Computed values

Calculations on BiAlO3 (#155) with DFT (PBE) (remark: without LO-TO splitting) yield a top zone-centre optical mode of 595 cm^-1. Calculations on W3VS8 (#44) (uniaxially strained by +1% along [100]) with GFN1-xTB (tight binding) yield a near-Fermi-level density of states (DOS, window half-width ≈ 0.4 eV) of 0.392 states/eV per atom, an elastic strain energy of 0.944 meV atom⁻¹ and a σ_uniaxial (tensile > 0) of 1.616 GPa. With DFT (PBE), we obtain for ordered GeS0.5Te0.5 (#6) ((001) in-plane biaxial strain of +1.6%, no out-of-plane cell relaxation) a nearest-neighbor distance averaged over all atoms of 2.568 angstrom, a min. Ge–1NN distance of 2.432 angstrom and a largest Ge–ligand distance in the first coordination shell of 2.558 angstrom. Calculations on AgNiCu2 (#166) with EAM (force field) yield an elastic stiffness c44 of 27.21 GPa, a polycrystalline Poisson's ratio ν (Hill average) of 0.382, a longitudinal acoustic velocity (polycrystalline average) of 4.108 km/s, a transverse sound velocity v_t of the polycrystalline aggregate of 1.794 km/s and a Debye temperature (elastic) of 254.2 K. Calculations on Pb2BiTaO6 (#38) (ε_biax = -1% in the (001) plane) with DFT (PBE) yield a calculated direct band gap of 1.810 eV. Calculations on NaLaHf2Se6 (Amm2) with PBE0@PBE yield a calculated electronic band gap of 1.85 eV. Calculations on beta-InI3 (ε_biax = -3% in the (001) plane) with r2SCAN+D3(BJ) yield a calculated direct band gap of 2.518 eV. Calculations on LaIn2Sn (#123) ((110) in-plane biaxial strain of +1.5%, no out-of-plane cell relaxation) with DFT (PBE) yield a nearest-neighbor distance averaged over all atoms of 3.346 angstrom, a min. La–1NN distance of 3.346 angstrom and a largest La–ligand distance in the first coordination shell of 3.460 angstrom. With DFT (PBE), we obtain for CoNi3Si8 (#12) a near-Fermi-level density of states (DOS, window half-width ≈ 0.4 eV) of 0.194 states/eV per atom. Calculations on ZrWMo2S8 (#25) (uniaxially strained by +2% along [100]) with optB88-vdW (remark: doubtful: the average over energy may be far from the value at the Fermi level itself, and can even change the other way) yield a near-Fermi-level density of states (DOS, window half-width ≈ 0.4 eV) of 0.312 states/eV per atom. With DFT-LDA, we obtain for 1T-HfSe2 a lowest optical phonon frequency at Γ (imaginary shown as negative) of 92.95 cm^-1. With AM05+U, we obtain for delafossite CuInO2 (#166) a calculated electronic band gap of 0.50 eV.